First-principles data

formula; space group; case; functional; remark; result
m-HfO₂; -; Sn-Ti pair (Sn_Hf–Ti_Hf), charge -1, spin 1/2, about C1 symmetry, nucleus: Sn with 6 O at 2.02 to 2.20 Å, part of the defect, 3.18 Å from the atom with the most spin; DD-PBE0 on HSE06 geometries; -; spin density integrated over the atom's Voronoi cell 0.004 electrons
(La, V):HfO₂, antipolar orthorhombic Pbca, La/(all cations) = 3.12%, V/(all cations) = 3.12%; -; fully relaxed, single Hf₃₀LaVO₆₄ SQS; r2SCAN+rVV10; -; "average AIM (Bader) charge of La 2.15 e; average AIM (Bader) charge of Hf 2.73 e; average AIM (Bader) charge of V 2.34 e; average AIM (Bader) charge of O -1.35 e"
AlCl₃* → AlCl₂* + Cl* on NiAl(110) (Al/Ni-terminated) with 3.0 nm⁻² of preadsorbed N,N'-dimethylacetamidinate; -; 1.64 nm² cell, Me-amd: N,N'-dimethylacetamidinate; RPBE//rev-vdW-DF2; the reactant is unbound in this method, so this means little; reaction barrier measured from the adsorbed reactant 0.24 eV
reaction Si2H6* → 2 SiH3* on Si-terminated PtSi(011) (axes b < a < c) precovered with 6.3 Cl per nm²; -; in-plane cell area 1.58 nm²; RPBE//rev-vdW-DF2; "not checked against measurements; the surface itself rearranges"; reaction energy with each species adsorbed separately 0.55 eV
N diffusion along the Σ5(210)[001] STGB in fcc Au; -; -; DFT (r2SCAN); "this method missed its lab check; may depend on the cell's width"; migration activation energy Em of the N interstitial along [1-20] 0.52 eV
Ga₂O₃ in the amorphous state; -; "Ga atom (with a share of the trapped electrons; neighbours O at 1.94, 1.94, 1.96 and 2.10 Å; nearest metal Ga at 2.40 Å; 1.88 Å from the defect) at an O vacancy holding one H (charge -1; as H on metal; the missing O was bonded to 3 Ga; nearest metals Ga at 1.6 Å, Ga at 1.9 Å, Ga at 2.1 Å, Ga at 3.2 Å and Ga at 3.4 Å)"; DFT (r2SCAN); "not checked against measurements; a learned potential made the glass; metals trap two of the electrons; without the cell's charged background, about 0.2 eV higher per unit of positive charge; with the core hole its sign may differ"; "Ga 1s XPS binding energy shift (initial-state approximation) referenced to the mean of all Ga sites in the defect-free film 0.21 eV; Ga 1s binding energy shift without final-state effects, relative to the same atom in the absence of the defect 0.00 eV"
amorphous indium gallium oxide with an atomic In:Ga ratio of 1:2; -; "O atom (neighbours Ga at 1.89 Å (which has 4 O), Ga at 1.89 Å (3 O), In at 2.18 Å (5 O); 2.8 Å from the defect) at interstitial H (charge -1; as H on metal; nearest metals Ga at 1.6 Å, Ga at 2.2 Å, Ga at 2.6 Å, In at 2.8 Å and Ga at 3.1 Å)"; HSE06 on r2SCAN geometries; "such values missed their lab check; a learned potential made the glass; usually not the lowest form at this charge"; "¹⁷O QCC (C_Q) 3.70 MHz; ηQ 0.33"
AlN; -; S-vacancy pair (S_N–V_Al), charge +1, spin 3/2, about Cs symmetry, nucleus: Al with 4 N at 1.88 to 1.90 Å, 1.88 Å from the atom with the most spin; DD-PBE0 on HSE06 geometries; the ground state is unsure; "aluminum-27 nuclear quadrupole coupling eQV_zz/h 3.54 MHz; spin density integrated over the atom's Voronoi cell -0.004 electrons"
monoclinic ZrO₂; -; Au-for-Zr substitution (Au_Zr), charge -2, spin 1/2, about C1 symmetry, nucleus: Au with 4 O at 2.06 to 2.22 Å, part of the defect and with the most spin; PBEsol on HSE06 geometries; -; spin density integrated over the atom's Voronoi cell 0.475 electrons
adsorbate-free (1-102) surface of alpha-phase Al₂O₃; -; etch step CH3Cl(g) → CH3 (on 1 O) + Cl (on 1 Al) (CH3Cl breaking its C-Cl bond), simulation cell of 1.22 nm²; r2SCAN+rVV10; -; "change in zero-point energy from the adsorbed reactant to the transition state -0.03 eV; ZPE correction to the transition-state energy relative to the separated reactants 0.01 eV; ZPE correction to the reactant adsorption energy 0.04 eV; ΔZPE_rxn (separated reactants → product) 0.06 eV"
SiH3SiHSiH3 adsorbed on Ni-terminated δ-Ni2Si(100) (axes b < a < c) precovered with 13.4 Si per nm²; -; 1.05 nm² cell; RPBE//rev-vdW-DF2; "the same calculation in rev-vdW-DF2 missed its lab check on clean surfaces; the surface itself rearranges; a bond is so stretched that an adsorbate may be little more than its pieces; an adsorbed state may be short-lived; the clean surface was searched harder than the layer"; adsorption energy difference from the bare surface (positive if weaker) 2.16 eV
amorphous In-Ga-Zn oxide (In:Ga:Zn = 1:3:2); -; "Ga atom (bonded to 4 O; 3.49 Å from the defect) at an O vacancy holding one H (charge -1; as H on metal; the missing O was bonded to 2 Ga and 1 Zn; nearest metals Ga at 1.5 Å, Ga at 1.7 Å, Zn at 2.3 Å, Ga at 3.2 Å and Ga at 3.3 Å)"; HSE06 on r2SCAN geometries; "such values missed their lab check; a learned potential made the glass; metals trap two of the electrons, and in HSE06 such forms are almost never as stable as charge +1"; ⁷¹Ga NMR quadrupolar coupling parameter C_Q -16.8 MHz
diffusion of the interstitial O along the coincidence interface of RuAl(110) with Si-terminated 3C-SiC(111); -; coincidence-site match of 13:20 surface cells, θ = 16.1°, SiC strain 0.8%, -1.3%; DFT (r2SCAN); "this method missed its lab check; an idealized interface"; energy of the defect at the boundary minus that of the same defect in bulk RuAl -2.63 eV
RuAl; Pm-3m; Cu_Ru-O_i pair, CsCl-type structure, 108-site supercell, separation 3.72 Å, 1 shared host neighbour, O with 2 Al and 4 Ru neighbours; PBEsol on rescaled r2SCAN geometries; "not checked against measurements; the interaction reaches far, so further shells and periodic images may matter"; E_bind (> 0 attractive, < 0 repulsive) -0.130 eV
amorphous InGaZnO₄ capped with amorphous Al₂O₃; -; "interstitial O (charge 0; 5.3 Å into the amorphous InGaZnO4 from the interface; nearest its centre are O at 0.0 Å, O at 1.4 Å and Ga at 1.9 Å) in a stack"; PBEsol on HSE06 geometries; "atoms' shifts narrowly missed their lab check; one small model of the interface; includes a wider rearrangement of the stack"; "defect-induced O 1s BE shift in the initial-state approximation (one atom, 1.4 Å from the defect center) 1.14 eV; defect-induced Ga 2p BE shift in the initial-state approximation (one atom, 1.9 Å from the defect center) 0.12 eV; defect-induced In 3d BE shift in the initial-state approximation (one atom, 2.3 Å from the defect center) -0.03 eV; defect-induced O 1s BE shift in the initial-state approximation (one atom, 2.6 Å from the defect center) -0.13 eV; defect-induced O 1s BE shift in the initial-state approximation (one atom, 2.7 Å from the defect center) 0.00 eV; defect-induced O 1s BE shift in the initial-state approximation (one atom, 2.8 Å from the defect center) 0.19 eV"
Nb; -; substitutional Hf (Hf_Nb); DFT-PBEsol; "this method makes the host too soft in shear; a doubtful electronic state; this method missed its lab check"; "formation energy change ΔE_form for a -1.5% hydrostatic change in cell volume 59 meV; formation energy change ΔE_form for a +1.5% hydrostatic change in cell volume -59 meV; ΔEf at -1% strain under uniaxial stress along [100] 12 meV; ΔEf at +1% strain under uniaxial stress along [100] -12 meV"
O vacancy near the interface of amorphous Al₂O₃ on the (001) surface of bixbyite In₂O₃; -; at a depth of 3.0 Å in amorphous Al₂O₃ from interface 1, 3-fold coordinated by Al; HISS; "one site in one model; one charge is only metastable; not converged with the cell's size; a lower structure may be missing; the same calculation in HSE06 missed its lab check"; "(+2/+1) charge-transition level measured from the valence-band top of bixbyite In₂O₃ 6.23 eV; (+2/0) charge-transition level measured from the valence-band top of bixbyite In₂O₃ 4.84 eV"
H-substituted anatase TiO₂ (I41/amd) ([H] = 1.8×10²¹ cm⁻³, 3.12% of O sites); -; neutral dopants on a regular lattice, r2SCAN cell of the dopant-free crystal; DFT (r2SCAN); not checked against measurements; SOC correction to EF − EC in a rigid-band model of the pristine host at equal electron density 0.000 eV
amorphous gallium zinc oxide with an atomic Ga:Zn ratio of 1:2; -; O atom (neighbours Ga at 1.87 Å (which has 4 O), Zn at 2.00 Å (4 O), Zn at 2.05 Å (4 O), Zn at 2.13 Å (4 O)), undefected host, quenched structure no. 7; r2SCAN ΔSCF; "not checked against measurements; a learned potential made the glass"; ΔBE(O 1s) relative to the O mean in the defect-free film -0.11 eV
clean MgO(100) surface; -; one impact of a neutral 25 eV Ar atom, incident along the normal, on a line that passes 1.09 Å from O at the top and 1.11 Å from Mg at the top, slab at 0 K, at the moment of the greatest force on the projectile; r2SCAN molecular dynamics; one trajectory, not a mean; "F_net on the projectile 27.4 eV/Å; d(projectile–nearest Mg) 1.67 angstrom; instantaneous penetration depth of the projectile from the topmost host atom (negative above it) -1.04 angstrom"
amorphous In-Ga oxide (In:Ga = 1:5); -; "Ga atom (neighbours O at 1.83, 1.86 and 1.87 Å; H at 1.58 Å; nearest metal Ga at 2.93 Å; 1.58 Å from the defect) at an O vacancy holding two H (charge 0; as two H on metals; the missing O was bonded to 3 Ga; nearest metals Ga at 1.9 Å, Ga at 2.0 Å, Ga at 2.1 Å, Ga at 3.7 Å and Ga at 3.9 Å)"; r2SCAN ΔSCF; "not checked against measurements; a learned potential made the glass"; ΔBE(Ga 2p) relative to the Ga mean in the defect-free film 0.19 eV
amorphous indium zinc oxide with an atomic In:Zn ratio of 1:5; -; "Zn atom (bonded to 4 O; 2.22 Å from the defect) at an O vacancy (charge +2; the missing O was bonded to 2 In and 2 Zn; nearest metals In at 2.2 Å, Zn at 2.2 Å, In at 2.4 Å, Zn at 2.5 Å and Zn at 3.2 Å)"; LAK on r2SCAN geometries; "such values missed their lab check; a learned potential made the glass; the structure isn't a minimum in HSE06"; C_Q(⁶⁷Zn) 32.9 MHz
GaAs; -; vacancy-H pair (V_As–Hᵢ), magnetic moment 0 μB in charge state 0 and 1 μB in charge state -1, metastable configuration in charge states 0 and -1; HISS; "one charge is never the lowest (negative U); this method missed its lab check"; "acceptor level (0/−) above Ev 1.43 eV; acceptor level (0/−) below Ec 0.29 eV"
gas-phase dissociative ionization e⁻ + Hf(OMe)3(OSiMe3) → Hf(OMe)3⁺ + OSiMe3 + 2 e⁻; -; -; r2SCAN-D4//ωB97X-D3(BJ); not checked against measurements; thermodynamic threshold (T = 0 K) 11.73 eV